Calculated properties

Q: What does DFT (r2SCAN) give for the substitutional-interstitial Zr-H pair (Zr on the Cu site) in Cu in Fm-3m (supercell of 108 sites, pair distance 4.07 Å, 1 shared host neighbour, H with 6 neighbouring Cu)?
A: The change in the relaxation volume on pairing is 0.3 Å³, the largest displacement of a host atom is 0.12 Å, the Bader charge of Zr is 1.50 e, the shortest Zr-Cu distance is 2.62 Å, the displacement of Zr off the lattice site is 0.02 Å and the Bader charge of H is -0.29 e.

Task: estimate the DFT (r2SCAN) result for the substitutional-interstitial Ti-B pair (Ti on the Al site) in Al in Fm-3m (supercell of 108 sites, pair distance 4.46 Å, 1 shared host neighbour, B with 6 neighbouring Al).
Answer: change in the relaxation volume on pairing -0.6 Å³, largest displacement of a host atom 0.14 Å, Bader charge of Ti 0.92 e, shortest Ti-Al distance 2.73 Å, displacement of Ti off the lattice site 0.02 Å and Bader charge of B -3.62 e